First-principles data

* F$_4$In$_2$Mg in #135, carriers: holes: HSE06 smallest eigenvalue of the HSE06 hole effective mass tensor 1.01 m0, m$_h$* in the heaviest direction (HSE06) 4.00 m0, density of states effective mass of holes calculated with the HSE06 hybrid functional 4.36 m0, assured m*$_{DOS}$,h (HSE06) 4.36 m0, HSE06 hole complexity factor 5.8, assured valence-band Fermi surface complexity factor N$_v$*K* from HSE06 5.8